PBE0@PBE run on In₂O₃ (010) surface (Pbcn, orthorhombic), 11.0 Å thick film finished: electron affinity = 5.72 eV [experiment: In2O3 (Ia-3): electron affinity = 4.5 eV]
MACE-MPA-0 (machine-learned potential) run on CdK₂SiSe₄ (100) surface (I4̄, tetragonal), 3.8 Å thick film finished: surface energy = 0.28 J/m²
PBE run on δ-Al₃Ni₂ (0001) surface, 19.7 Å thick film finished: mean distance to the nearest neighbour = 2.437 Å, distance between the film's outermost nuclei = 18.06 Å, shortest distance between two atoms = 2.426 Å
r2SCAN run on VCrO₃ (R3c, rhombohedral) (remark: not the ground state) finished: net moment = 1.00 μB per atom
PBE run on FeCo2Ni (P4/mmm) finished: density of states within about 0.4 eV of the Fermi level = 0.951 states/eV per atom, spin polarisation near the Fermi level = -42.83 %, largest spin moment on one atom = 2.631 μB
PBE0@PBE run on PbSe (Cmcm, orthorhombic), 2D slab, 1L finished: calculated smallest direct gap = 2.561 eV [experiment: bulk PbSe (rocksalt, Fm-3m): smallest direct gap = 0.29 eV (300 K, direct)]
PBEsol run on GaInO₃ (R3c, rhombohedral) finished: hole mass (harmonic mean over directions) = 1.553 m_e
PW91+U run on Ca2Mn3O8 (C2/m), Sb substituting for Mn (site 2 of 2), 1 in 6 finished: net spin moment of the cell = 16 μB, largest spin moment on one atom = 3.482 μB